Simulation summary

crystal  space group  case  functional  remark  volume [Å³ per atom]
AgCuAu₂Sn₂  Cmcm  -  RPBE  -  21
Co2Si-type dinickel germanide  -  -0.5% isotropic strain within the (100) plane  DFT-PBE  -  12
Ti₃Co₂NiSi₃  Amm2  +2.25% isotropic strain within the (001) plane  DFT-PBE  -  13
Mn₂IrCo  C2/m  7.5 GPa  PET-OMat-S (machine-learned potential)  not the ground state  11